First-principles data

* zinc blende gallium arsenide in F-43m, (110) surface, 16.1 Å film: HSE06@PBE electron affinity 3.8 eV [experiment: electron affinity = 4.07 eV (single crystal, (110) face, photoelectric threshold minus gap)]
* Bi1 I6 Y1 in R3, atomically thin sheet, 1 layer: PBE+D3(BJ) electron affinity 3.4 eV
* SnS (tin monosulfide) in Pnma, (010) surface, 8.0 Å film: HSE06@PBE electron affinity 3.8 eV [experiment: SnS (Pnma): electron affinity = 3.65 eV (single crystal, 300 K, XPS and IPES)]
* MgCdS2 in P3m1, (11-20) surface, 4.1 Å film: PBEsol electron affinity 3.3 eV
* CsSrBr3 (cesium strontium bromide) in Pnma, (001) surface, 8.1 Å film: PBEsol electron affinity 2.2 eV
* Ge2Sb2Te5 (GST) in Cm, (010) surface, 12.0 Å film: r²SCAN electron affinity 4.0 eV
* YN (yttrium nitride) in Fm-3m, (001) surface, 7.2 Å film: PBEsol electron affinity 3.0 eV
* α-quartz SiO2 in P3221, (0001) surface, 7.3 Å film: r²SCAN electron affinity 4.5 eV [experiment: SiO2 (amorphous): electron affinity = 0.9 eV (300 K, approximate)]
* Al1 In3 N6 Sc2 in C2/m, (010) surface, 9.6 Å film: r²SCAN electron affinity 3.4 eV
* 2H-tungsten ditelluride, atomically thin sheet, 2 layers: rev-vdW-DF2 electron affinity 3.8 eV
* ordered In0.5Ga0.5S, atomically thin sheet: HSE06 (remark: doubtful) electron affinity 4.1 eV
* HInO2 in Pmn21, (100) surface, 10.0 Å film: r²SCAN electron affinity 4.5 eV
* Al1 As2 Ga2 P1 in Cm, (010) surface, 7.9 Å film: PBEsol electron affinity 4.2 eV
* Rb2SnF6 (rubidium hexafluorostannate) in P-3m1, (10-10) surface, 10.7 Å film: PBE electron affinity 2.2 eV
* monoclinic sodium hydroxide, (010) surface, 5.1 Å film: HSE06@PBE electron affinity 1.6 eV
* Al1 N2 O1 Ta1 in Cc, (010) surface, 9.2 Å film: r²SCAN electron affinity 3.5 eV